DFT results

LAK on r²SCAN geometries predicts that ZnSe (F-43m) with Al on 6.25% of the Zn sites (1.4×10²¹ cm⁻³) (periodic array of neutral dopants, at the undoped r2SCAN lattice, no spin-orbit coupling) (remark: not checked against measurements; the sampled k-points may miss some valleys) has a Fermi level above the conduction band edge (undoped host with as many electrons in jellium) of 1.235 eV.